Calculated properties

compound & case & theory & remark & result \\
\hline
an O vacancy in a stack of amorphous HfO2 between TaN(001) electrodes with 4.8 more O per nm² & 3.8 Å from the electrode's outer plane at interface 2, in the amorphous HfO2, at a site bonded to 3 Hf, 8.0×10¹³ per cm² & DFT-r2SCAN & one site in one model; includes a wider rearrangement of the stack; not checked against measurements & formation energy with the electron reservoir at the electrode Fermi level and O₂ molecules as the atomic reservoir 5.09 eV; energy cost of moving oxygen from this site into an existing nitrogen vacancy in the electrode (negative when favourable) 3.18 eV; reaction energy for moving this site's oxygen atom to the nearer interface (negative = exothermic) 2.22 eV \\
interstitial oxygen in a monoclinic HfO₂(001) stack between TiN(111) electrodes & 1.3 Å from the electrode's outer plane at interface 2, 6.3×10¹³ per cm² & DFT-PBEsol & one site in one model; not checked against measurements & formation energy with the electron reservoir at the electrode Fermi level and O₂ molecules as the atomic reservoir -5.47 eV \\
O vacancy in a stack of monoclinic ZrO₂(010) sandwiched between TiN(001) electrodes & 6.5 Å from the electrode's outer plane at interface 2, in the monoclinic ZrO2, at a site bonded to 3 Zr, 9.2×10¹³ per cm² & LAK & one site in one model; not checked against measurements & formation energy with the electron reservoir at the electrode Fermi level and O₂ molecules as the atomic reservoir 6.19 eV; scavenging energy to move this site's O into the electrode (negative if favourable) (on an inner site of the electrode's N in its middle plane, which is pushed towards the interface or into it) 7.83 eV; energy cost of moving oxygen from this site into an existing nitrogen vacancy in the electrode (negative when favourable) 1.72 eV; reaction energy for moving this site's oxygen atom to the nearer interface (negative = exothermic) 0.43 eV \\
V_O in an Mo(110)/m-HfO₂(010)/Mo(110) stack with 5.6 extra O atoms per nm² & 9.8 Å from the electrode's outer plane at interface 1, in the monoclinic HfO2, at a site bonded to 3 Hf, 9.4×10¹³ per cm² & DFT-HSE06 & one site in one model; not checked against measurements & formation energy with the electron reservoir at the electrode Fermi level and O₂ molecules as the atomic reservoir 6.57 eV; ΔE(O at this site → O interstitial inside the metal electrode), negative if downhill 6.07 eV; reaction energy for moving this site's oxygen atom to the nearer interface (negative = exothermic) 2.89 eV \\
V_O in an W(110)/m-HfO₂(010)/W(110) stack with 5.6 extra O atoms per nm² & 1.9 Å from the electrode's outer plane at interface 2, at a site bonded to 2 Hf + 1 W, 9.4×10¹³ per cm² & DFT-HSE06 & one site in one model; not checked against measurements & formation energy with the electron reservoir at the electrode Fermi level and O₂ molecules as the atomic reservoir 4.27 eV; ΔE(O at this site → O interstitial inside the metal electrode), negative if downhill 4.83 eV; reaction energy for moving this site's oxygen atom to the nearer interface (negative = exothermic) 0.61 eV \\
F_O in the Pt(111)/m-HfO₂(010)/Pt(111) stack & 2.4 Å from the electrode's outer plane at interface 1, at a site bonded to 2 Hf + 1 Pt, 9.4×10¹³ per cm² & DFT-HSE06 & one site in one model; run without spin; not checked against measurements & E_f(EF,electrode) relative to molecular F₂ and molecular O₂ -1.19 eV \\
interstitial Cl in a stack of orthorhombic Hf0.5Zr0.5O2 between TiN(111) electrodes with 5.6 more O per nm² & 1.5 Å from the electrode's outer plane at interface 1, 6.3×10¹³ per cm² & LAK & one site in one model; the defect moves or rebonds away from this site; not checked against measurements & formation energy with the electron reservoir at the electrode Fermi level and Cl₂ molecules as the atomic reservoir 0.56 eV \\
C in place of O in the a-Al₂O₃ stack between TiN(001) electrodes, with an added 5.2 O/nm² & 2.0 Å from the electrode's outer plane at interface 1, at a site bonded to 2 Al + 1 Ti, 8.6×10¹³ per cm² & DFT-HSE06 & one site in one model; not checked against measurements & defect formation energy at the Fermi energy of the electrode relative to graphite and O₂ molecules 7.86 eV \\
interstitial oxygen in an amorphous HfO₂ stack between Ti₃AlC(001) electrodes & 9.1 Å from the electrode's outer plane at interface 1, in the amorphous HfO2, 7.2×10¹³ per cm² & LAK & one site in one model; includes a wider rearrangement of the stack; a lone defect's would differ; far spins add noise; only one void was searched; not checked against measurements & formation energy with the electron reservoir at the electrode Fermi level and O₂ molecules as the atomic reservoir -4.95 eV \\